Simulation summary

PET-OMat-S (machine-learned potential) gives Ga2Au4YLa5 (I4mm) a volume per atom of 26.4 Å³ per atom.
Stillinger-Weber (force field) predicts that Zn2TeSe (Cm) (+0.8% biaxial strain in the (001) plane) has a volume per atom of 33.3 Å³ per atom.